Simulation summary

Calculations on the etch step (*O)HfF3 + H2O(g) → *OH + HfF3(OH)(g) (H2O breaking the last Hf-O back bond; once the site has reacted with 2 HF; Hf in place of the reacting Si atom; the site also has a dative bond to *OH) on (101)-oriented α-cristobalite SiO₂ with 4.9 single surface silanol groups per square nanometer (1.63 nm² slab model) with r2SCAN+rVV10 (remark: the reference surface relaxed to a lower form) yield a calculated pre-reaction bandgap of the thin slab with surface states of 6.59 eV and a calculated HOMO–LUMO gap of the thin slab after the step (including surface states, any gaseous product removed) of 6.51 eV.
With HSE06-D3(BJ)//r2SCAN+rVV10, we obtain for the etch step (*Si)Ge(OH)3 + H2O(g) + H2O(g) → *SiH + Ge(OH)4(g) + H2O(g) (H2O breaking the last Ge-Si back bond, with a second H2O as the proton's relay; once the site has reacted with 2 H2O) on H/Si₀.₅Ge₀.₅(100)-(2×1) at a coverage of one H on each dimer atom (scission of the 2.40 Å bond at the Ge with starting bonds Ge-O 1.78, 1.79, 1.80 Å and Ge-Si 2.40 Å, in-plane cell area 1.22 nm²) (remark: its k-points omit Γ, so the gap may be too wide; may include the relief of strain in an etched pit; one random arrangement of the alloy) a calculated HOMO–LUMO gap of the thin slab after the step (including surface states, any gaseous product removed) of 2.24 eV, a highest occupied energy level of the slab relative to vacuum after the reaction step and removal of any gaseous product of -5.31 eV and a lowest unoccupied energy level of the slab relative to vacuum after the reaction step and removal of any gaseous product of -3.07 eV.
With r2SCAN+rVV10, we obtain for the etch step H2O2(g) → H2O (near the surface, with no covalent bond to it) + O (on the site's own Si and its neighbour Si), with the surface's Si-Si (the named bond) parted (the first reaction of H2O2 near the Si-Si chain bond of (*Si)(*SiH)2SiH) on H-covered Si(110) with one adatom bound to each topmost Si (1.25 nm² slab model) (remark: its k-points omit Γ, so the gap may be too wide) a calculated pre-reaction bandgap of the thin slab with surface states of 2.07 eV, a calculated transition-state bandgap of the thin slab with surface states of 0.78 eV and a calculated electronic band gap of the product-adsorbed thin slab, with surface states included of 2.04 eV.
Calculations on the reaction O-H* + (O)2Zr(C5H5)(NMe2)* → (O)3Zr(C5H5)* + HNMe2 (later ligand exchange; following O-H* + ZrCp(NMe2)3 → O-Zr(C5H5)(NMe2)2* + HNMe2 and then O-H* + O-Zr(C5H5)(NMe2)2* → (O)2Zr(C5H5)(NMe2)* + HNMe2; the grafted Zr is bonded to three O of the surface) on hydroxylated α-Al₂O₃(0001) (15.3 bridging OH nm⁻²) (lateral cell size 1.37 nm²) with r2SCAN+rVV10 (remark: the proton has already passed before the step; the saddle may be that of another motion; the starting fragment isn't quite the equation's) yield a calculated transition-state bandgap of the thin slab with surface states included of 4.09 eV.